DFT results

| formula | space group | functional | remark | formation enthalpy [eV per atom] | experiment |
|---|---|---|---|---|---|
| NbO2PSr | P4/mmm | HSE | doubtful: it includes the strain energy of another functional's geometry | -2.0 | - |
| NiAg6 | I4/mmm | r²SCAN | doubtful: the cells may differ in a second way, such as a distortion that only some of them made, so their differences needn't come from the stated change | 0.1 | - |
| Ga2Mn2Se5 | P-3m1 | HSE | not the ground state; doubtful: it includes the strain energy of another functional's geometry | -0.8 | - |
| Ge2Ta2Ti | P4/mbm | PET-MAD-S 1.6 (machine-learned potential) | - | -0.5 | - |
| AgPbY | P63/mmc | SevenNet-0 (machine-learned potential) | doubtful: it relaxed to a cell whose proportions differ from the given one's by over 8% | -0.4 | - |
| Ag2Au2Cu | I4mm | vdW-DF-C09 | doubtful: it includes the strain energy of another functional's geometry | 0.0 | - |
| Cd12Gd3Mg | P-6m2 | GGA-PBEsol | - | -0.2 | - |
| FeIr5V4 | P4/mmm | DFT-LDA | doubtful: it includes the strain energy of another functional's geometry | -0.4 | - |
| CoPt4Zn | P4/mmm | SCAN+rVV10 | doubtful: it includes the strain energy of another functional's geometry | -0.3 | - |
| MoSe4Ta2 | C2/m | BEEF-vdW | doubtful: it includes the strain energy of another functional's geometry | -0.5 | - |
| calcium silicofluoride | R-3 | PET-MAD-S 1.6 (machine-learned potential) | - | -3.8 | CaSiF6 (tetragonal): formation enthalpy -2824 kJ/mol (298.15 K) |
| GeO8Rb2Se2 | R-3m | r²SCAN | - | -1.2 | - |